First-principles data

reduced-density amorphous InGaZnO4 (ρ = 4.75 g cm⁻³), O atom (neighbours Zn at 1.99 Å (which has 3 O), Zn at 2.05 Å (3 O), In at 2.16 Å (5 O), In at 2.17 Å (5 O); 2.8 Å from the defect) at an O vacancy (charge 0; the missing O was bonded to 1 In and 3 Zn; nearest metals Zn at 1.6 Å, In at 1.6 Å, Zn at 2.3 Å, Zn at 3.0 Å and Zn at 3.1 Å) / r²SCAN with a full core hole (remark: such values missed their lab check; a learned potential made the glass; includes a lasting rearrangement of the glass) / shift of the onset of the O K-edge absorption (relative to the same atom without the defect) 0.25 eV / shift of the centroid of the O K-edge absorption (relative to the same atom without the defect) 0.16 eV